Simulation summary

- Lu2(CN2)3 (space group P6/mmm): HSE06 calculated least direct gap 4.13 eV
- Ta₂VFe₃Sb₃ (space group Imm2, no. 44): HSE06 calculated least direct gap 1.85 eV